First-principles data

Formula	Symmetry	Case	Method	Remark	Surface energy [J m-2]
TiPtSi2	Pmn21	(100) surface, 8.1 Å film	DFT (PBE)	-	1.06
indium gallium nitride In$_2$GaN$_3$	Cmc2$_1$, orthorhombic	(100) slab, 15.6 Å slab	DFT (PBEsol)	doubtful: it includes the strain energy of another functional's geometry	1.55